transition state of the gas-phase ligand exchange Ir(Me-amd)(CO)2 + Zn(C2H5)2 → Ir(C2H5)(CO)2 + Zn(Me-amd)(C2H5), singlet path; Me-amd: N,N'-dimethylacetamidinate
functional: ωB97X-D3(BJ)
distance between the Zn and N atoms of the bond being made: 3.17 Å
MBO(Zn···N) for the bond being formed: 0.03